| compound | space group | case | functional | remark | result |
|---|---|---|---|---|---|
| BaPtCdGa2 | I-4m2 | - | r2SCAN | - | volume 23 Å³ per atom |
| orthorhombic PbRuSn | Ima2 | - | v2-sregTM | - | density of states within about 0.2 eV of the Fermi level 0.738 states/eV per atom |
| hexagonal FePdS2 | P-6m2 | -2% uniaxial strain parallel to [0001] | PBEsol | doubtful | spin polarisation near the Fermi level -21.48 %; largest spin moment on one atom 0.762 μB; magnetocrystalline anisotropy (positive for an easy axis) -0.020 meV/atom; magnetocrystalline anisotropy per volume (positive for an easy axis) -0.218 MJ/m³; uniaxial stress, positive in tension -7.410 GPa |
| rock-salt FRb | - | - | PBEsol | doubtful | hole mass (harmonic mean over directions) 2.721 m_e |